With DFT (r2SCAN), we obtain for tetragonal YbN2H4 [I4_1/amd] a colour CIELAB (L*) of 40, a colour CIELAB (a*) of -3, a colour CIELAB (b*) of 13 and a colour CIELAB (C*) of 13. With DFT (r2SCAN), we obtain for monoclinic Zn2Au8Y [C2/m] a colour CIELAB (L*) of 87, a colour CIELAB (a*) of -1, a colour CIELAB (b*) of 6 and a colour CIELAB (C*) of 6. With r2SCAN+rVV10, we obtain for trigonal GdSiI [P-3m1] a colour CIELAB (L*) of 64, a colour CIELAB (a*) of 4, a colour CIELAB (b*) of 8 and a colour CIELAB (C*) of 9. Calculations on tetragonal Cu2BaGe2 [P4/nmm] with DFT (r2SCAN) yield a colour CIELAB (L*) of 74, a colour CIELAB (a*) of 7, a colour CIELAB (b*) of 17 and a colour CIELAB (C*) of 18.